Simulation summary

r²SCAN+SOC run on BaYAgTe2Se in C2/m finished: valence split off energy = 0.66 eV, valence spin splitting = 0.00 meV, valence spin splitting coefficient α = 0.00 eV Å, conduction spin splitting = 0.00 meV, conduction spin splitting coefficient α = 0.00 eV Å
r²SCAN+SOC run on cesium lanthanum yttrium selenide Cs2LaYSe4 in P2/m finished: valence split off energy = 0.35 eV, valence spin splitting = 0.00 meV, valence spin splitting coefficient α = 0.00 eV Å, conduction spin splitting = 0.00 meV, conduction spin splitting coefficient α = 0.00 eV Å
r²SCAN+SOC run on ordered Ga0.5Al0.5Sb in P-4m2 finished: valence split off energy = 0.68 eV, valence spin splitting = 0.00 meV, conduction spin splitting = 7 meV, conduction spin splitting coefficient α = 0.39 eV Å
r²SCAN+SOC run on CdGeAsP in I212121 finished: valence split off energy = 0.21 eV, valence spin splitting = 7 meV, valence spin splitting coefficient α = 0.29 eV Å, conduction spin splitting = 0.00 meV, conduction spin splitting coefficient α = 0.05 eV Å
r²SCAN+SOC run on ScSr2AsO6 in Fm-3m finished: valence split off energy = 0.019 eV, valence spin splitting = 0.00 meV, valence spin splitting coefficient α = 0.00 eV Å, conduction spin splitting = 0.00 meV, conduction spin splitting coefficient α = 0.00 eV Å
r²SCAN+SOC run on sodium yttrium zinc selenide NaYZnSe3 in P21/m finished: valence split off energy = 0.39 eV, valence spin splitting = 0.00 meV, valence spin splitting coefficient α = 0.00 eV Å, conduction spin splitting = 0.00 meV, conduction spin splitting coefficient α = 0.00 eV Å
r²SCAN+SOC run on ZrOSe in P213 finished: valence split off energy = 0.37 eV, valence spin splitting = 0.00 meV, conduction spin splitting = 31 meV
r²SCAN+SOC run on ordered Ge0.4375Si0.5625 in P1 finished: valence split off energy = 0.16 eV, valence spin splitting = 0.00 meV, conduction spin splitting = 1 meV
r²SCAN+SOC run on Na3Ca2NbSe6 in C2/m finished: valence split off energy = 0.42 eV, valence spin splitting = 0.00 meV, valence spin splitting coefficient α = 0.00 eV Å, conduction spin splitting = 0.00 meV, conduction spin splitting coefficient α = 0.00 eV Å
r²SCAN+SOC run on ordered Mg0.5Cd0.5GeAs2 in I-4 finished: valence split off energy = 0.31 eV, valence spin splitting = 3 meV, valence spin splitting coefficient α = 0.20 eV Å, conduction spin splitting = 0.00 meV
r²SCAN+SOC run on Zr3Pd4Bi2Sb2 in I-42m finished: valence split off energy = 0.19 eV, valence spin splitting = 9 meV, valence spin splitting coefficient α = 0.17 eV Å, conduction spin splitting = 4 meV, conduction spin splitting coefficient α = 0.14 eV Å
r²SCAN+SOC run on lithium thallium indium sulfide Li2TlInS4 in I-4 finished: valence split off energy = 0.073 eV, valence spin splitting = 0.00 meV, conduction spin splitting = 0.00 meV
r²SCAN+SOC run on CsGaAsH in P3m1 finished: valence split off energy = 0.25 eV, valence spin splitting = 0.00 meV, conduction spin splitting = 0.00 meV, conduction spin splitting coefficient α = 0.16 eV Å
r²SCAN+SOC run on ZnGa2Te4 in I-42m finished: valence split off energy = 0.84 eV, valence spin splitting = 0.00 meV, valence spin splitting coefficient α = 0.20 eV Å, conduction spin splitting = 9 meV, conduction spin splitting coefficient α = 0.28 eV Å
r²SCAN+SOC run on KNaCl2 in R-3m finished: valence split off energy = 0.12 eV, valence spin splitting = 0.00 meV, valence spin splitting coefficient α = 0.00 eV Å, conduction spin splitting = 0.00 meV, conduction spin splitting coefficient α = 0.00 eV Å
r²SCAN+SOC run on K3OI in Pm-3m finished: valence split off energy = 0.029 eV, valence spin splitting = 0.00 meV, valence spin splitting coefficient α = 0.00 eV Å, conduction spin splitting = 0.00 meV, conduction spin splitting coefficient α = 0.00 eV Å